First-principles data

Formula	Symmetry	Functional	Remark	Result	measured
orthorhombic bismuth metasilicate	Cmc21	r²SCAN	-	net spin moment 0.00 μB/atom	-
wurtzite cadmium(II) selenide	-	r²SCAN	-	calculated bandgap energy 1.10 eV	band gap = 1.7 eV (bulk)
GaAs (Ga knock-on, strain −2.5%)	-	PBEsol Born-Oppenheimer dynamics	-	atomic displacement threshold energy (Ed) 7.65 eV	-
GaAs(110) surface with an overlayer of iridium	-	our DFT code (r2SCAN)	-	energy barrier for electrons 0.757 eV	Ir on GaAs: Schottky barrier for electrons = 0.91 eV (300 K, n-type, highest reported value)
Na2SnTeO6	P6322	r2SCAN+rVV10	-	calculated Eg (direct) 3.53 eV	-
Na2Ba3Sc2O5Se2	I4/mmm	r²SCAN	-	ΔHf -2.82 eV per atom	-
Al2TeS2	Cc	HSE	-	calculated bandgap energy 2.20 eV	-
Li2PbZnO4(101) surface	I-4	r2SCAN+rVV10	may be polar	γ_surf 1.28 J m⁻²	-
Mg3PN	Pnma	HSE	-	calculated Eg (direct) 2.37 eV	-
Tb3Ni4Cd2(001) surface	Immm	RPBE	-	RPBE-calculated hydrogen adsorption energy ΔE_H* 0.06 eV; CH3 adsorption energy using the revised PBE functional of Hammer, Hansen and Nørskov 1.20 eV; E_ads(H) − E_ads(CH3) (RPBE) -1.14 eV	-
CAN-SiO2 with 12 bridging CH2 groups	-	PBE perturbation theory for the electronic part and Born charges, with r2SCAN-D4 force constants	-	low-frequency dielectric constant 3.63	-
Cd3Sb4O12F2	R-3m	r²SCAN	-	net spin moment 0.00 μB/atom	-
Be-doped BAs (10^18.78 cm⁻³) grown at 900 °C with an anion share of 0.2	-	HSE (25% exact exchange, 33% in cubic BN) defect energies in mass action	-	log10 hole carrier concentration (cm-3) 18.78; dopant supersaturation -0.130 eV	-
HfNCl	R-3m	r2SCAN+D4	-	net spin moment 0.00 μB/atom	-
LiCaN	Pnma	HSE	-	calculated Eg (direct) 2.40 eV	-
CuAlO2, doped with 10^15.7 cm⁻³ Mg and 10^16 cm⁻³ Ag, grown at 688 °C with anion share 0.2 and copper share 0.9	-	VASP (PBEsol with hybrid band edges)	an upper limit	decimal logarithm of the compensation charge density in cm⁻³ 12	-